- Hf2S (space group P63/mmc): r2SCAN bulk modulus 140 GPa
- ZnTiO3(10-14)/BaSnO3(110) junction: r²SCAN+rVV10 work of separation 1.78 J/m², shortest distance across 1.81 Å, interface dipole 0.425 eV
- a-Al0.5La0.5O1.29N0.14 on GaN: r²SCAN with hybrid band edges (remark: a learned potential made the glass) hole barrier -0.148 eV
- LaSe(100)/Ag(100) junction: r²SCAN+rVV10 work of separation 1.28 J/m², shortest distance across 2.76 Å, contact potential -1.98 eV
- ScNbO4(010)/Ta2O5(110) junction, fit 2: r²SCAN+rVV10 work of separation 1.34 J/m², shortest distance across 1.99 Å, interface dipole 0.328 eV
- LiNbO3(11−20) (lithium niobate type)–TiN(001) interface: r²SCAN+rVV10 (remark: this method failed a lab check: a work of adhesion's change between two substrates) work of separation 1.67 J/m², work of adhesion (at most twice the metal's surface energy) 1.67 J/m², contact angle 93.7 degrees
- Cl in Cu at 700 K: r2SCAN free energy of segregation to grain boundaries -1.06 eV, segregation energy at the deepest site -1.34 eV, volume added per dissolved atom 8.57 Å³
- Nb2AlC(0001)/Ga2AsP(112) [zincblende (110)] junction: r²SCAN+rVV10 (remark: this method failed a lab check: work of separation) work of separation 3.28 J/m²
- SrTa on top of a-HfO2: r2SCAN (remark: a learned potential made the glass) work function of the parted electrode 2.66 eV, unrelaxed work of separation 2.54 J/m²
- CrGeTe3(0001)/PbF2(111) junction: r²SCAN+rVV10 work of separation 0.311 J/m², shortest distance across 3.13 Å, interface dipole -0.156 eV
- Hf2ZnN (space group Cmcm), (150) surface: r2SCAN surface energy 1.8 J/m²
- KNiF3(100) contacted by FePt(001): r²SCAN+rVV10 with HSE06 band edges (remark: this method failed a lab check: a barrier's change between two metals on one substrate) electron barrier 2.17 eV, hole barrier 4.08 eV
- InGaO3(10-12)/AgInO2(01-12) interface: r²SCAN+rVV10 with HSE06 band edges valence offset (film less substrate) -1.35 eV, conduction offset (film less substrate) 0.329 eV
- Nb3Sn(110)/La2Zr2O7(110) junction: r²SCAN+rVV10 (remark: this method failed a lab check: work of separation) work of separation 1.75 J/m²
- ZrC(100)/BaMg2Sb2(0001) junction, fit 2: r²SCAN+rVV10 (remark: this method failed a lab check: work of separation) work of separation 1.15 J/m²
- WSi (space group P213): r2SCAN density 12.26 g/cm³, energy above competing phases 78 meV/atom, cohesive energy 6.48 eV/atom, states at Fermi level 0.52 per eV per atom